Compound, Space group, System, Method, Remark, ¹⁷O isotropic hyperfine coupling constant [MHz], Anisotropic ¹⁷O hyperfine coupling constant b (A∥ = a + 2b) [MHz], ¹⁷O quadrupole coupling constant [MHz], Voronoi spin population of the atom [electrons]
alpha-quartz SiO2, "P3221, #154", "silicon–oxygen divacancy (V_Si–V_O), charge +1, spin 1/2, about C1 symmetry, nucleus: O with 2 Si at 1.59 to 1.64 Å, 3.52 Å from the atom with the most spin", DD-PBE0 on HSE06 geometries, this charge is never the stable one, -5.91, -5.23, -5.43, 0.025